At the GGA-PBEsol level, Sr2RuPt3Si4 (P-4m2) shows a lowest optical phonon at the zone centre (negative if imaginary) of 70.31 cm⁻¹.
According to optB88-vdW, MoReS2Te2 (Cm) (remark: doubtful: it includes the strain energy of another functional's geometry) has a formation energy of -0.37 eV/atom.
At the GGA-PBEsol level, Ba3CrO9Ta2 (P-3m1, No. 164) (-1% [0001] uniaxial strain) shows a computed band gap of 0.00 eV.
At the r2SCAN+rVV10 level, Ag3Ba3CaPd3Sr2 (C2, No. 5) (+2% (100) biaxial strain) shows a density of states within about 0.4 eV of the Fermi level of 0.484 states/eV per atom, an energy relative to the unstrained cell of 4.733 meV/atom and a mean in-plane stress, positive in tension of 1.215 GPa.